DFT results

With ωB97X-D3(BJ), we obtain for the homogeneous gas-phase protolytic reaction between RuH₃F₂ and H₂ producing RuH₄F and HF a Ru-H distance (new bond in the first product) of 1.55 Å, a Ru-H Mayer bond order (new bond in the first product) of 0.90, a Hirshfeld charge on the Ru in the first product of 0.44 e, a H-F distance (new bond in the second product) of 0.93 Å and a H-F Mayer bond order (new bond in the second product) of 0.97.